Calculations on rhombohedral Ga2O3 (10-11) with a KPrTe2 (10-14) overlayer with r2SCAN+rVV10 yield a work of separation of 0.985 J/m², a shortest distance across of 2.16 Å and an interface dipole of -1.05 eV.
Calculations on R-3m TlSbTe2(10-11) on F-43m GaAs(110), fit 3 with r2SCAN+rVV10 yield a work of separation of 0.526 J/m², a shortest distance across of 2.60 Å and an interface dipole of -0.339 eV.